Calculated properties

1. Fe4CoPd2Cu (space group P4/mmm): r2SCAN meta-GGA total magnetic moment per atom 1.7 μB per atom